Simulation summary

- gaseous Hf(SH)3, name: tris(sulfanyl)hafnium: PBE0-D3(BJ)//ωB97X-D3(BJ) (remark: not checked against measurements) vertical ionisation energy (VIE) 7.33 eV, adiabatic ionization potential 6.93 eV, vertical electron affinity EA_v 1.04 eV, AEA with rearrangement upon electron attachment 3.43 eV, vertical detachment energy of the rearranged anion 4.42 eV
- F–Si(100)(2×1) with one Si–F bond per dimer atom, Co atom (in C7H5CoO2; bonded to 7 C) of reacted CoCp(CO)2 (inserted into a surface Si-Si bond), coverage = 0.85/nm2: r2SCAN on r2SCAN+rVV10 geometries (remark: other products may be lower) Bader atomic charge q(Co) in the electronic ground state 0.62 e, q_Bader(Co) with the core hole (hole charge included) 0.47 e, core-hole-induced increase in the adsorbate's Bader electron count (overestimates CT) 0.33
- Co(CH3NC(CH3)NCH2)* → Co* + CH3NC(CH3)NCH2* on Co/Si-terminated CoSi(100): RPBE//rev-vdW-DF2 (remark: this method puts whole depositions too far uphill) reaction energy E_rxn, non-interacting separate adsorbates 0.13 eV
- (101) face of alpha-cristobalite SiO2 carrying 4.9 hydroxyls per square nanometre as single silanols, surface O atom (bonded to H and Si, and to Al of the adsorbate; level with the adsorbate-free surface's top heavy atom) beside the adsorbed product of the step O-AlCl2* + H2O → O-AlCl(OH)* + HCl (earlier: AlCl3 monomer binds at O-H and loses Cl as HCl), coverage = 0.61/nm2: r2SCAN+rVV10 (remark: the product may have lower forms) O-H bond distance 0.97 Å, O-Si bond distance 1.70 Å, substrate–adsorbate bond distance d(O–Al) 1.92 Å
- O vacancy with added NH near the interface of amorphous Al2O3 on amorphous In3GaZn2O8, 0.4 angstroms inside the In3GaZn2O8 (amorphous) from interface 1: hybrid DFT (HSE06) (remark: one site in one model; a metastable level; the glass itself may hold the carrier; this method missed its lab check) defect level (+2/+1) above EV of a-In3GaZn2O8 2.05 eV, defect level (+1/0) above EV of a-In3GaZn2O8 0.87 eV
- oxygen vacancy (V_O) close to the interface between amorphous Al2O3 and amorphous SiO2, 4.4 Å from interface 1 in a-Al2O3, coordinated by 3 Al: hybrid DFT (HSE06) (remark: one site in one model; a metastable level; the glass itself may hold the carrier; this method missed its lab check; includes rebonding) charge transition level above the a-Al2O3 VBM for -2 → -1, at the fixed geometry of the initial charge state 3.29 eV, Franck-Condon shift in the final state of the -2 → -1 charge transition 1.92 eV, offset ΔQ of the potential energy minima in the configuration coordinate diagram, -1/-2 14.9 amu^½ Å
- O vacancy near the interface of HfO2/SiO2 on Si(001), 2.1 Å into the amorphous SiO2 from interface 2, the first interface of SiO2 with HfO2, at a site bonded to 2 Si, Fermi level at the VBM of Si, against O2 molecules: HISS (remark: one site in one model; includes a wider rearrangement of the stack; not converged with the cell's size; not checked against measurements) ΔEf, charge state +1 5.92 eV
- aqueous conversion of [Sc(HO2)(H2O)5]²⁺ (pentagonal bipyramidal, singlet, ligand bound by 1 O and 1 OH, protonated at coordinated O) to [Sc(HO2)(H2O)7]²⁺ (square antiprismatic, singlet, ligand bound by 1 O, protonated at O), balanced by liquid water; ligand, in any protonation state: peroxide: ωB97M-V/SMD//B3LYP-D4 with 12 explicit outer waters and a learned potential's vibrations (remark: not checked against measurements; unsure by about 10 kJ/mol) standard Gibbs free energy change at 25 °C 44.0 kJ mol⁻¹
- isolated Ga⁰–Sb⁰ atom pair, lowest state identified, atoms colliding head-on, vs. initial relative kinetic energy: scalar-relativistic r2SCAN (remark: not checked against measurements) minimum approach distance at an energy of 1 eV 1.950 Å, minimum approach distance at an energy of 3 eV 1.823 Å, minimum approach distance at an energy of 10 eV 1.615 Å, minimum approach distance at an energy of 30 eV 1.379 Å, minimum approach distance at an energy of 100 eV 1.112 Å, minimum approach distance at an energy of 300 eV 0.886 Å
- clean Cu(111) surface, reaction Mo(NtBu)2(NMe2)2 → Mo(NtBu)2(NMe2)* + NMe2* (Mo(NtBu)2(NMe2)2 = bis(tert-butylimido)bis(dimethylamido)molybdenum), 1.48 nm² supercell: optB88-vdW//r2SCAN+rVV10 (remark: r2SCAN+rVV10 missed its lab check on barriers) transition-state energy relative to the adsorbed state 0.78 eV, transition-state energy relative to the separated reactants -0.65 eV
- amorphous phase of In-Ga-Zn-O with 1:1:2 cation stoichiometry, Ga atom (bonded to 6 O; 3.61 Å from the defect) at an O vacancy (charge +2; the missing O was bonded to 1 In, 1 Ga and 2 Zn; nearest metals Zn at 2.4 Å, In at 2.4 Å, Zn at 2.6 Å, Ga at 2.8 Å and Ga at 3.6 Å): HSE06 on r2SCAN geometries (remark: such values missed their lab check; a learned potential made the glass; includes a lasting rearrangement of the glass) C_Q (e²qQ/h) of ⁷¹Ga 14.4 MHz
- InGaZnO4 quenched into the amorphous state at 270 K ps⁻¹, In atom (bonded to 5 O; to 6 O without the defect; 2.37 Å from the defect) at an O vacancy (charge +2; the missing O was bonded to 1 In, 1 Ga and 2 Zn; nearest metals In at 2.4 Å, Zn at 2.4 Å, Ga at 2.6 Å, Zn at 3.0 Å and Zn at 3.2 Å): DFT (r2SCAN) (remark: such values missed their lab check, which had only other elements; a learned potential made the glass) nuclear quadrupole interaction constant C_Q(¹¹⁵In) 324 MHz, quadrupolar asymmetry parameter ηQ 0.65
- zinc-blende SiC, boron on the carbon site (BC), 3C polytype, charge +1, spin 1, about C3v symmetry, nucleus: Si with 3 C at 1.89 Å and 1 B at 1.93 Å, 1.93 Å from the atom with the most spin: PBEsol on HSE06 geometries (remark: the ground state is unsure; the isotropic part lacks core polarization) ²⁹Si Fermi contact term 12.5 MHz, anisotropic part b of the silicon-29 hyperfine interaction (where A∥ = a + 2b) 0.45 MHz
- B-Ta2O5 (space group C2/c), interstitial iron (Fe_{i}): r2SCAN with HSE06 band edges (remark: a lower state may be missing; a further charge may be stable) most positive stable charge 5 e, minimum stable charge state 0.00 e
- gaseous GeH2(OH)2, name: dihydroxygermane: ωB97M-V//ωB97X-D3(BJ) (remark: not checked against measurements) vertical ionisation energy (VIE) 11.36 eV, adiabatic ionization potential 10.57 eV
- the aqueous conversion of [Mn(HO2)(OH)(H2O)4] (octahedral, sextet, ligand bound by 1 O, protonated at O) to [Mn(H2O2)(OH)2(H2O)3] (octahedral, sextet, ligand bound by 1 OH, protonated at O and coordinated O), balanced by liquid water; ligand, in any protonation state: peroxide: LC-ωPBE-D3(BJ)/SMD//B3LYP-D4 with no outer waters (remark: not checked against measurements) standard Gibbs free energy change at 25 °C -4.7 kJ mol⁻¹